Simulation summary

Within SevenNet-0 (machine-learned potential), W3TiN4 (space group Imm2) is found to have a volume of 10.3 Å³/atom.
Within DFT-PBEsol, Ni3Fe2Mn (space group C2/m) (remark: doubtful) is found to have a volume of 10.7 Å³/atom.